Calculated properties

At the r2SCAN meta-GGA level, C diffusion in bulk W (remark: this method missed its lab check) shows a relative energy of substitutional C, referenced to the most stable C state there of 1.44 eV and an E(C_i) − E(most stable C state there) of 0.00 eV.
At the RPBE level, C diffusion along the coincidence interface of Ru(0001) with Ta-terminated WC-type TaN(0001) (matched at 16:13 surface cells, rotated by 13.9°, TaN strained by 2.2% and 2.2%) (remark: the same calculation in r2SCAN missed its lab check; an idealized interface; metastable, as the host can rebuild around the defect) shows a relative energy of substitutional C, referenced to the most stable C state there of 2.63 eV.
At the DFT (PBEsol) level, grain boundary diffusion of C along the Σ5 (210)[001] symmetric tilt grain boundary in fcc Au (remark: the same calculation in r2SCAN missed its lab check) shows a relative energy of substitutional C, referenced to the most stable C state there of 0.08 eV and an E(C_i) − E(most stable C state there) of 0.00 eV.